Simulation summary

Task: estimate the HSE06 on r²SCAN geometries result for an O atom (bonded to 1 In and 2 Ga at 1.86 to 2.25 Å) in low-density amorphous structure of InGaZnO4 at 5.24 grams per cubic centimetre (quenched, defect-free, sample ID 6) (remark: such values missed their lab check; a learned potential made the glass).
Answer: ¹⁷O quadrupolar coupling constant C_Q 5.91 MHz

Task: estimate the HSE06 (partly with r²SCAN force constants) + T-matrix and Boltzmann transport result for Mg incorporated on the Si sublattice (Mg_Si) in beta-N4Si3 (q = -2, without phonon-carrier scattering, orientational average) (remark: the same calculation in r2SCAN missed its lab check on dopants that give free carriers; the defect's scattering is probably a little low; this method makes the pure crystal's conductivity far too high).
Answer: lattice contribution to the thermal conductivity at 300 K with 1 × 10¹⁷ defects per cm³ 204 W m-1 K-1, lattice component of the thermal conductivity at 300 K with 1 × 10¹⁸ defects per cm³ 201 W m-1 K-1, κ_lat(300 K) at a defect concentration of 1×10¹⁹ cm⁻³ 178 W m-1 K-1, κph (T = 300 K, N_def = 1 × 10²⁰ cm⁻³) 106 W m-1 K-1 and kL (300 K, defect conc. 1e21 cm⁻³) 43.9 W m-1 K-1

Q: What does PBEsol ΔSCF on r²SCAN+rVV10 geometries give for an N atom (in C8H25N4Sn; bonded to 2 C and Sn, and to Hf of the surface) of reacted Sn(NMe2)4 (turned into C8H25N4Sn (with H from the slab, on Hf and O)) on a-HfO2 (6.7 OH/nm²) (adsorbed at an areal density of 0.84/nm²) (remark: not checked against measurements; one small patch, and a learned potential made the glass; other products may be lower)?
A: The ΔBE(N 1s) relative to N bound to 2 C and Sn in TDMASn vapor is -0.75 eV.

Task: estimate the transition-state theory with Eckart tunneling on PW6B95-D3(BJ)//ωB97X-D3(BJ) result for the gas-phase reaction MoCp2 + HOSiH2OSiH2OH → MoH(OSiH2OSiH2OH)Cp2 (second reactant: a molecular model of a pair of neighbouring silanols; surface modeled: silica) (remark: not checked against measurements; a proton relay through the neighboring OH wasn't searched, and can be far lower; needs a change of spin, so may be far slower).
Answer: log10(k∞/cm³ molecule⁻¹ s⁻¹) at 100 °C on the singlet surface -17.7, log10(k∞/cm³ molecule⁻¹ s⁻¹) at 200 °C on the singlet surface -17.6, log10(k∞/cm³ molecule⁻¹ s⁻¹) at 300 °C on the singlet surface -17.5 and log10(k∞/cm³ molecule⁻¹ s⁻¹) at 400 °C on the singlet surface -17.4

Q: What does HSE06 on r²SCAN+rVV10 geometries give for a stack of MoS2, WS2 and WS2 (bottom to top) in AbA CaC BcB stacking (stacking written from the bottom layer up, anion sites capitalized, lattice mismatch fully accommodated by strain) (remark: not checked against measurements)?
A: The Γ-point valence band edge referenced to the upper vacuum level is -5.588 eV, the VBM weight on layer 1 from the bottom is 16 %, the VBM weight on layer 2 from the bottom is 62 %, the VBM weight on layer 3 from the bottom is 22 %, the conduction band minimum at K relative to the top vacuum level is -4.106 eV and the layer-projected weight of the conduction band minimum (CBM) on layer 1 from the bottom is 100 %.

Q: What does scalar-relativistic Hartree-Fock give for the isolated neutral Be–Co diatomic system (lowest-energy electronic solution found, vs. two non-interacting atoms) (remark: not checked against measurements)?
A: The interatomic potential energy U(r) at r = 1.4 Å is 5.888 eV, the interatomic potential energy U(r) at r = 1.5 Å is 4.562 eV and the interatomic potential energy U(r) at r = 1.6 Å is 3.643 eV.

Task: estimate the ωB97M-V/SMD//B3LYP-D4 with no outer waters result for the aqueous conversion of [Cu(S2O3)(H2O)3]⁻ (roughly seesaw, singlet, ligand bound by 1 S) to [Cu(S2O3)(H2O)2]⁻ (T-shaped, singlet, ligand bound by 1 S) (balanced by liquid water; ligand, in any protonation state: thiosulfate) (remark: not checked against measurements).
Answer: ΔG⦵ at 25 °C -4.5 kJ mol⁻¹

Q: What does HSE give for H_i near the a-Al2O3/a-In3GaZn2O8 interface (2.8 Å from interface 1 in a-In3GaZn2O8, bonded to 1 O for q = +1 and to 1 In + 1 Zn for q = -1) (remark: one site in one model; its depth differs with its charge; this method missed its lab check)?
A: The effective electron correlation energy, U_eff, of the defect in charge state 0 is -3.75 eV.

Q: What does r²SCAN+rVV10 give for a free-standing Hf0.5Zr0.5O2 slab (parent phase: polar orthorhombic Pca21, orientation: (001), cation layers: 2) ([001] polar axis, Hf and Zr on alternating atomic planes, coverage per 26 Å² of 1 OH⁻ (positive face) and 1 H⁺ (negative face)) (remark: not checked against measurements; it may have no barrier to the lower form; only metastable)?
A: The average bond length of 2-fold coordinated O at the negative polar surface is 1.98 Å, the average partial charge (Bader) of O with cation coordination number 2 at the negative polar surface is -1.23 e, the average bond length of 3-fold coordinated O at the negative polar surface is 2.14 Å, the average partial charge (Bader) of O with cation coordination number 3 at the negative polar surface is -1.33 e, the average bond length of 4-fold coordinated O at the negative polar surface is 2.15 Å and the average partial charge (Bader) of O with cation coordination number 4 at the negative polar surface is -1.33 e.

Q: What does TASK on r²SCAN geometries give for diamond (space group Fd-3m) doped with 1.56 at.% substitutional boron on carbon sites (2.8×10²¹ atoms/cm³) (non-SOC calculation, ordered array of neutral impurities, host at its undoped r2SCAN lattice constants) (remark: the same calculation in HSE06 missed its lab check)?
A: The theoretical Eg(charged) − Eg(neutral) for the undoped host with as many holes in jellium is 0.026 eV, the m*_opt (undoped host + jellium, same hole concentration) is 0.466 m₀ and the unscreened plasma energy of the undoped host at the same hole concentration with a jellium background is 2.86 eV.

Q: What does RPBE give for (111)-oriented Ni?
A: The Ed − EF (outermost-layer Ni atoms) is -1.41 eV.

Q: What does B3LYP-D4/C-PCM with no outer waters give for aqueous [CdF3(H2O)2]⁻ (distorted trigonal bipyramidal, singlet)?
A: The O–H distance for the bond involving the most positive hydrogen atom is 0.971 Å, the zero-point vibrational energy is 133.5 kJ mol⁻¹ and the coordination number of cadmium is 5.

Q: What does optB88-vdW//rev-vdW-DF2 give for N(CH3)2(ads) on Si-terminated t-MoSi2(112) with preadsorbed Si (14.5 nm⁻²) (slab area 1.24 × 10⁻¹⁴ cm² per cell) (remark: the same calculation in rev-vdW-DF2 missed its lab check on clean surfaces; the layer is metastable)?
A: The reaction energy to form it from the gases CH4, NH3 and H2 is 0.49 eV and the coverage-induced change in adsorption energy from the clean surface (positive if weaker) is -0.05 eV.

Task: estimate the GGA-PBEsol result for a vacancy–O defect pair (V_C–O_C) in rock salt CTa (in the lowest-energy configuration along its migration path) (remark: not checked against measurements).
Answer: lowest principal elastic dipole moment (positive sign: defect expands the lattice) -2.4 eV, second-largest principal component of the elastic dipole tensor (positive if the defect expands the lattice) -1.5 eV and largest principal value of the elastic dipole tensor (positive for lattice expansion) -1.3 eV

Task: estimate the ωB97M-V//ωB97X-D3(BJ) result for the gas-phase dissociation TaCl(OEt)⁻ → Ta(OEt)⁻ + Cl (remark: not checked against measurements; a ground state's spin is unsure).
Answer: dissociation energy (T = 0 K) 5.97 eV

Task: estimate the RPBE + Boltzmann transport with electron-phonon scattering result for gamma-TiAl [P4/mmm] (remark: the same calculation in r2SCAN missed its lab check).
Answer: ρph along the a axis at 295 K 16.5 μΩ·cm, ρc(295 K), phonon-limited 29.7 μΩ·cm, phonon-limited electrical resistivity at 295 K from the direction-averaged conductivity 19.4 μΩ·cm and electron mean free path at 295 K, ρλ/ρph 4.62 nm

Q: What does HSE06 (partly with r²SCAN force constants) + T-matrix and Boltzmann transport give for Mg incorporated on the C sublattice (Mg_C) in 4H-CSi (4H phase, quasicubic C site, +2 charge state, spin moment 2 μB, Mg displaced from the lattice site, without scattering by free carriers, defect density 1e20 cm⁻³, direction-averaged) (remark: the same calculation in r2SCAN missed its lab check on dopants that give free carriers; the defect's scattering is probably a little low; leaves out scattering by the defect's spin or reorientation; may not be converged in the phonon mesh; from a small supercell, whose images affect the defect strongly)?
A: The phonon heat conductivity at a temperature of 200 K is 262 W m-1 K-1, the phonon heat conductivity at a temperature of 400 K is 124 W m-1 K-1 and the phonon heat conductivity at a temperature of 600 K is 88.2 W m-1 K-1.

Q: What does PBEsol on r²SCAN geometries give for Ni vacancy in amorphous Ni55W45 (site-averaged) (remark: not checked against measurements; a learned potential made the glass; sites were chosen for an easy hop of the host's atom)?
A: The vacancy formation energy relative to bulk Ni is 1.53 eV.

Task: estimate the scalar-relativistic PBE0 result for the isolated neutral Zn–Ir diatomic system (lowest-energy electronic solution found, vs. two non-interacting atoms) (remark: not checked against measurements).
Answer: interatomic potential energy U(r) at r = 0.35 Å 8040.7 eV, interatomic potential energy U(r) at r = 0.4 Å 5455.9 eV, interatomic potential energy U(r) at r = 0.45 Å 3834.9 eV, interatomic potential energy U(r) at r = 0.5 Å 2757.5 eV, interatomic potential energy U(r) at r = 0.6 Å 1451.0 eV and interatomic potential energy U(r) at r = 0.7 Å 790.0 eV

Task: estimate the LAK on r²SCAN geometries result for an O atom (bonded to 2 In and 1 Zn; 3.44 Å from the defect) at interstitial H (charge +1; as a hydroxyl; nearest metals In at 2.6 Å, In at 2.6 Å, In at 2.7 Å, In at 2.8 Å and In at 2.8 Å) in amorphous ternary oxide containing indium and zinc in a mole ratio of 1 to 1 (remark: such values missed their lab check; a learned potential made the glass; includes a lasting rearrangement of the glass).
Answer: ¹⁷O quadrupolar coupling constant C_Q 4.90 MHz

Q: What does r²SCAN give for interstitial C in TaN [P-6m2] (another low site, C takes a site of N and pushes that atom out, C next to 6 Ta, host N displaced off the lattice sites, 0.03 Å from the nearest ideal N site)?
A: The shortest C-Ta interatomic distance is 2.24 Å.

Task: estimate the r²SCAN+rVV10 result for Mo_2 on W(110)-(2×1)-O (0.5 ML, threefold hollow sites) (lowest-energy isomer located, incl. any surface reaction) (remark: this method missed its lab check; it reacts with the surface, and a lower structure may well be missing).
Answer: average adatom–adatom binding energy per atom of the cluster, isolated-adatom reference (positive = attractive) 1.08 eV, E/atom above the bulk metal 1.28 eV and cohesive energy per atom of the adsorbed cluster, including its bonding to the surface, vs. free atoms (positive = bound) 4.71 eV

Q: What does HSE give for charge-compensated Y/Ti co-doped polar orthorhombic ZrO2 (Pca2_1) with Y on 12.5% and Ti on 6.25% of cation sites and vacancies on 3.12% of O sites (cell and ions relaxed to zero stress, single Zr26Y4Ti2O62 SQS cell, single-domain state, 1 along the long axis, 3 along P measured from the fluorite phase) (remark: not checked against measurements; the polar phase is strongly distorted)?
A: The elastic constant C11 is 336 GPa, the elastic constant C22 is 389 GPa, the elastic constant C33 is 390 GPa, the elastic constant C23 is 126 GPa, the elastic constant C13 is 100 GPa and the elastic constant C12 is 130 GPa.

Q: What does r²SCAN give for Ag incorporated on the Al sublattice (Ag_Al) in AlN (in the q = -2 charge state) (remark: such values missed their lab check)?
A: The average initial-state N 1s core-level shift (CLS, binding-energy scale) from pristine bulk for 3 atoms in the shell 2.2 Å from the defect center, lower in value of the shell's 2 environments is -1.87 eV and the initial-state N 1s core-level binding energy shift relative to the pristine crystal for an atom 2.2 Å from the defect center (higher value of 2 inequivalent site types at that distance) is -1.51 eV.